## ZnRu2Ge (space group P4/mmm)
HSE06 hybrid DFT results
calculated Eg: 0.0 eV

## Zn2Cu4MgSc (space group P4/mmm)
r2SCAN meta-GGA results
calculated Eg: 0.0 eV

## Al2YbCl8 (space group I4_1/acd)
HSE06 hybrid DFT results
calculated Eg: 3.9 eV

## GaF3 (space group Cmcm)
HSE06 hybrid DFT results
calculated Eg: 7.7 eV
expt.: GaF3 (R-3c): band gap = 9.8 eV